First-principles data

We ran DFT-PBEsol on UAsS(100) [I4/mmm] (7.6 Å thin film) and found that its mean distance to the nearest neighbour is 2.667 Å, its distance between the film's outermost nuclei is 6.527 Å and its shortest distance between two atoms is 2.525 Å. We ran DFT-PBEsol on the (100) surface of Ag2AlBSe4 [I-4] (5.8 Å film) and found that its mean distance to the nearest neighbour is 2.176 Å, its distance between the film's outermost nuclei is 7.144 Å and its shortest distance between two atoms is 1.873 Å. When MgLaAgSi2(100) [I-4m2] (4.2 Å thin film) is calculated with DFT (r2SCAN), the mean distance to the nearest neighbour is 2.586 Å, the distance between the film's outermost nuclei is 3.315 Å and the shortest distance between two atoms is 2.367 Å. When LaIr4Ge6(001) [I-42m] (8.9 Å thin film) is calculated with DFT (r2SCAN), the mean distance to the nearest neighbour is 2.504 Å, the distance between the film's outermost nuclei is 8.309 Å and the shortest distance between two atoms is 2.402 Å. We ran hybrid DFT (HSE06) on CdGa2HfO6(10-10) [P-3m1] (8.9 Å thin film) and found that its mean distance to the nearest neighbour is 1.941 Å, its distance between the film's outermost nuclei is 8.086 Å and its shortest distance between two atoms is 1.751 Å. When Ti5MoC6(010) [C2/m] (13.7 Å thin film) is calculated with DFT (r2SCAN), the mean distance to the nearest neighbour is 2.093 Å, the distance between the film's outermost nuclei is 12.16 Å and the shortest distance between two atoms is 2.022 Å. We ran DFT-PBEsol on a film with its surfaces parallel to the (001) planes of calcium iridate (ca. 10 Å thick, outermost oxygen exchanged for sulfur) and found that its mean distance to the nearest neighbour is 2.049 Å, its height between the outermost atoms is 12.13 Å and its distance from a replaced site to the nearest atom of the rest of the film is 2.166 Å. When the (100) surface of PbS2 [Pnnm] (10.8 Å film) is calculated with hybrid DFT (HSE06), the mean distance to the nearest neighbour is 2.290 Å, the distance between the film's outermost nuclei is 9.407 Å and the shortest distance between two atoms is 2.060 Å. We ran DFT (r2SCAN) on Ti2CoGa(110) [P4/mmm] (7.8 Å thin film) and found that its mean distance to the nearest neighbour is 2.520 Å, its distance between the film's outermost nuclei is 6.016 Å and its shortest distance between two atoms is 2.450 Å. When CoAgCu4(110) [P4mm] (3.7 Å thin film) is calculated with DFT (r2SCAN), the mean distance to the nearest neighbour is 2.431 Å, the distance between the film's outermost nuclei is 2.159 Å and the shortest distance between two atoms is 2.286 Å. When an atomically thin sheet of Hf2TaSn2Se10 [C2/m] (1 ML) is calculated with r2SCAN+D3(BJ), the mean distance to the nearest neighbour is 2.637 Å, the height between the outermost atoms is 3.216 Å, the lattice constant a is 3.725 Å and the lattice constant b is 33.28 Å. When Ni2Cu2Al3(11-20) [R3m] (4.0 Å thin film) is calculated with DFT (r2SCAN), the mean distance to the nearest neighbour is 2.416 Å, the distance between the film's outermost nuclei is 2.969 Å and the shortest distance between two atoms is 2.337 Å. When Zr2Sn(001) [Pnma] (13.7 Å thin film) is calculated with DFT (r2SCAN), the mean distance to the nearest neighbour is 2.976 Å, the distance between the film's outermost nuclei is 12.27 Å and the shortest distance between two atoms is 2.895 Å. We ran DFT (r2SCAN) on the (010) surface of InGaAsSb [Cm] (6.5 Å film) and found that its mean distance to the nearest neighbour is 2.555 Å, its distance between the film's outermost nuclei is 5.156 Å and its shortest distance between two atoms is 2.431 Å. We ran hybrid DFT (HSE06) on the (010) surface of Cs2SnHg2Te4 [C2/m] (9.4 Å film) and found that its mean distance to the nearest neighbour is 2.989 Å, its distance between the film's outermost nuclei is 7.869 Å and its shortest distance between two atoms is 2.627 Å. When Zr4CuSe4S4(001) [F-43m] (15.6 Å thin film) is calculated with DFT (r2SCAN), the mean distance to the nearest neighbour is 2.501 Å, the distance between the film's outermost nuclei is 13.35 Å and the shortest distance between two atoms is 2.324 Å. We ran DFT (r2SCAN) on YRhAl4Ge2(11-20) [R-3m] (10.2 Å thin film) and found that its mean distance to the nearest neighbour is 2.546 Å, its distance between the film's outermost nuclei is 8.552 Å and its shortest distance between two atoms is 2.421 Å. We ran DFT-PBEsol on a film with its surfaces parallel to the (100) planes of LaAuInGa2 (film thickness ca. 9 Å, Miller indices {100} in the underlying tetragonal lattice, Al substitution at the outermost Ga positions) and found that its mean distance to the nearest neighbour is 2.736 Å, its height between the outermost atoms is 7.173 Å and its distance from a replaced site to the nearest atom of the rest of the film is 2.557 Å. When V3Si2(100) [P4/mbm] (6.3 Å thin film) is calculated with DFT (r2SCAN), the mean distance to the nearest neighbour is 2.422 Å, the distance between the film's outermost nuclei is 5.087 Å and the shortest distance between two atoms is 2.402 Å. We ran DFT (r2SCAN) on TiAuZn2(110) [F-43m] (6.6 Å thin film) and found that its mean distance to the nearest neighbour is 2.628 Å, its distance between the film's outermost nuclei is 5.222 Å and its shortest distance between two atoms is 2.599 Å. We ran DFT-PBEsol on a film with its surfaces parallel to the (001) planes of AuBiO2 (~12 Å thick, indexed on the ordered crystal's axes, outermost Bi replaced by Y) and found that its mean distance to the nearest neighbour is 2.048 Å, its height between the outermost atoms is 9.679 Å and its distance from a replaced site to the nearest atom of the rest of the film is 2.104 Å. When HfNbWC3(11-20) [P3m1] (4.7 Å thin film) is calculated with DFT (r2SCAN), the mean distance to the nearest neighbour is 2.124 Å, the distance between the film's outermost nuclei is 3.204 Å and the shortest distance between two atoms is 2.039 Å. When GdTlSe2(11-20) [R-3m] (4.1 Å thin film) is calculated with DFT-PBEsol, the mean distance to the nearest neighbour is 2.808 Å, the distance between the film's outermost nuclei is 2.129 Å and the shortest distance between two atoms is 2.716 Å. We ran hybrid DFT (HSE06) on ordered Cs0.5K0.5C(010) [Pnma] (8.8 Å thin film) and found that its mean distance to the nearest neighbour is 2.137 Å, its distance between the film's outermost nuclei is 6.063 Å and its shortest distance between two atoms is 1.257 Å.